| formula | case | theory | remark | result |
|---|---|---|---|---|
| O-deficient site (V_O) with added H close to the a-SiO2/a-InGaZnO4 interface | depth in a-SiO2 = 1.5 Å, relative to interface 2 | HSE06 | one site in one model; one charge is only metastable; the passivant doesn't stay bonded at the defect; includes a wider rearrangement of the stack; an unsure charge correction; this method missed its lab check | ε(+3/+1) − E_VBM, a-InGaZnO4 3.56 eV |
| C_O point defect close to the interface of amorphous Al2O3 on amorphous InGaZnO4 | depth in a-InGaZnO4 = 0.1 Å, relative to interface 2 | r²SCAN | one site in one model; one charge is only metastable; the glass itself may hold the carrier; includes a wider rearrangement of the stack; an unsure charge correction; its depth differs with its charge; the same calculation in HSE06 missed its lab check | ε(+6/+4) − E_VBM, a-InGaZnO4 1.69 eV; ε(+4/+3) − E_VBM, a-InGaZnO4 2.45 eV; ε(+4/0) − E_VBM, a-InGaZnO4 1.83 eV; ε(+3/+2) − E_VBM, a-InGaZnO4 1.77 eV; ε(+2/+1) − E_VBM, a-InGaZnO4 1.78 eV |